First-principles data

Task: estimate the RPBE//rev-vdW-DF2 result for the reaction cyclo[CH2CH2CH2CH2CH]* → cyclo[CH2CH2CH2CHCH]* + H* on Hf/N-terminated HfN(100) (remark: not checked against measurements).
Answer: energy of reaction with all species adsorbed separately 0.28 eV

Task: estimate the harmonic transition-state theory on rev-vdW-DF2 result for the reaction Mo(N(CH3)2)2* → Mo(CH3NCH2)(N(CH3)2)* + H* on Mo/Si-terminated tetragonal MoSi2(110) (remark: this method missed its lab check on barriers; the barrier may be too low, as DFT didn't follow the whole path).
Answer: log10 of the forward rate coefficient in s⁻¹ at 200 °C 6.9, log10 of the forward rate coefficient in s⁻¹ at 300 °C 7.9, log10 of the forward rate coefficient in s⁻¹ at 400 °C 8.6 and log10 of the reverse rate constant in s⁻¹ at 300 °C, per site at unit coverages 6.8